Within PBE, Si-site Ga in dimagnesium silicate (Mg2SiO4) [I4_1/amd] (1 of 4 replaced) is found to have a total spin magnetic moment of the cell of 1 Bohr magnetons and a maximum spin magnetic moment on a single atom of 0.166 Bohr magnetons.
Within PBE, a (111)-oriented fluorite-type nickel disilicide surface (6.3 Å thick film) is found to have a workfunction of 4.55 eV. Measurements on NiSi2 (Fm-3m) find a work function of 5.03 eV.
Within r2SCAN, a (010)-oriented Mg2S3Sn surface [Immm] (8.2 Å thick film) is found to have a surface energy of 0.29 J m-2.
Within r2SCAN, a (11-20)-oriented N2TaW surface [P-6m2] (5.8 Å thick film) is found to have a mean nearest-neighbour (NN) spacing of 2.091 Å, a slab thickness between the outermost nuclei of 4.220 Å and a shortest interatomic contact of 2.035 Å.
Mg-site Ga (site 2 of 2) in triclinic dimagnesium diborate (Ga doping level: 12.5%) was studied in PBE+D3(BJ), where its calculated maximum gap around the Fermi energy equals 2.771 eV and its calculated occupied-unoccupied gap equals 0.056 eV.
Within PBEsol, a (001)-oriented ClNaO3 surface [P2_1/m] (12.4 Å thick film) is found to have an E_vac − E_CBM of 1.74 eV.
The (100) surface of HfZrGe2 [Pmmn] (7.9 Å film) was studied in optB88-vdW, where its electronic density of states near the Fermi level (within about 0.2 eV) equals 0.525 states/eV per atom.
Ge2P3Si [Cm] was studied in PBE+D3(BJ) (remark: doubtful: the gap is so narrow that the bands may be inverted), where its hole eff. mass (directional harmonic avg.) equals 0.247 m_0.
Within PBEsol, P-site C (next to 6 Mn and 3 Ni) in MnNiP [P-62m] (1 of 9 replaced) is found to have an electronic density of states near the Fermi level (within about 0.4 eV) of 0.636 states/eV per atom, a spin polarisation in the vicinity of the Fermi level of -39.24 %, a total spin magnetic moment of the cell of 20.6 Bohr magnetons and a maximum spin magnetic moment on a single atom of 2.182 Bohr magnetons.
ordered Sn1.2Ge1.6Si0.2C [Pm] was studied in PBEsol, where its density ρ equals 5.764 g/cm^3, its mean nearest-neighbour (NN) spacing equals 2.218 Å, its cell parameter a equals 6.690 Å, its b-axis lattice constant equals 3.761 Å, its c lattice constant equals 15.98 Å and its angle β between the conventional lattice vectors a and c equals 98.08 °.
A (100)-oriented surface of barium dihydride (BaH2) [Pnma] (13.3 Å thick film) was studied in SCAN, where its ionization potential (IP) equals 4.98 eV.
Within vdW-DF, the (110) surface of OsRuB4 [Pmm2] (9.7 Å film) is found to have an electronic density of states near the Fermi level (within about 0.2 eV) of 0.318 states/eV per atom.
Within RPBE, a neutral interstitial Li atom in ordered Cd0.5Zn0.5WO4 [P2] (24-atom supercell) is found to have a total spin magnetic moment of the cell of 0.984 Bohr magnetons and a maximum spin magnetic moment on a single atom of 0.241 Bohr magnetons.
An isolated sheet of ordered Sn0.5Ge0.5Sb2Se4 was studied in LAK (remark: doubtful), where its ionization potential (IP) equals 4.89 eV.
Within PBEsol, Cd2PbSe2Sn5Te6 [Fmmm] is found to have an average distance d_avg from Sn to the 6 nearest atoms of 3.078 Å.
Within r2SCAN, Ge-site As in Ge3Y4 [I-43d] (As doping level: 8.33%) is found to have an electronic density of states near the Fermi level (within about 0.4 eV) of 0.530 states/eV per atom.
Within PBE, ordered YTa0.5Nb0.5O4 [P-1] is found to have a heat of formation of -3.17 eV/atom.
a (11-20)-oriented COTl2 surface [P3m1] (7.7 Å thick film) was studied in PBE (remark: doubtful: the gap is so narrow that the bands may be crossed or inverted), where its calculated min. direct gap equals 0.043 eV.
Zr3CN2 [P-3m1] was studied in PBEsol, where its bulk modulus B_0 equals 256 GPa.
Within PBEsol, Ti-site vanadium in CNTaTi [R3m] (1 of 13 replaced) is found to have a ΔE_sub of 1.39 eV.
ordered Sn0.125Si0.875 [Pm] was studied in GFN1-xTB (tight binding), where its volume equals 23.0 A^3/atom.
Within LDA, the (110) surface of Mo6C5 [C2/m] (8.8 Å film) is found to have an electronic density of states near the Fermi level (within about 0.2 eV) of 0.467 states/eV per atom.
O6SnSr2Zr [I4/m] was studied in RPBE, where its calculated maximum gap around the Fermi energy equals 3.365 eV and its calculated occupied-unoccupied gap equals 3.365 eV.
Al4CuRu [I422] was studied in PBEsol, where its cell parameter a equals 5.939 Å, its c lattice constant equals 5.114 Å, its density ρ equals 5.019 g/cm^3, its mean nearest-neighbour (NN) spacing equals 2.541 Å and its shortest interatomic contact equals 2.541 Å.
Al11Nb2W2Zn [Cm] (two widely spaced dopants) was studied in r2SCAN, where its shortest Zn–Zn distance equals 4.752 Å.
Within PBE, a (10-10)-oriented Al5As6Ga surface [P31m] (18.2 Å thick film) is found to have an ionization potential (IP) of 5.21 eV.
FeNiPt2 [C2/m] was studied in PBE, where its electronic density of states near the Fermi level (within about 0.4 eV) equals 0.933 states/eV per atom, its spin polarisation in the vicinity of the Fermi level equals -47.78 % and its maximum spin magnetic moment on a single atom equals 3.176 Bohr magnetons.
C12Ge2PbSi9 [P3m1] was studied in PBEsol, where its hole eff. mass (directional harmonic avg.) equals 0.802 m_0 and its energy of mixing ΔE_mix (reference states: PbSi3C4 and GeSi3C4, both in space group P-43m) equals 5.871 meV atom⁻¹.
Within PBE, Cu-site Mg (site 1 of 2) in kesterite copper zinc tin selenide (1 of 8 replaced) is found to have a cell parameter a of 5.824 Å, a c lattice constant of 11.57 Å, an average of the 4 shortest interatomic distances from the doping site of 2.591 Å and a relative change in volume per atom of 2.235 %.
The (10-10) surface of wurtzite CdSe [P63mc] (18.6 Å film) was studied in HSE06@PBE, where its calculated energy gap equals 1.74 eV. As measured, bulk CdSe (wurtzite, P63mc) has a band gap of 1.75 eV (298 K).
Within HSE06@PBE, a (11-20)-oriented AgSbSeTe surface [P3m1] (8.5 Å thick film) is found to have an E_vac − E_CBM of 4.04 eV.
Within r2SCAN, Ru4GeSi3 [R3] is found to have a calculated maximum gap around the Fermi energy of 0.278 eV and a calculated occupied-unoccupied gap of 0.278 eV.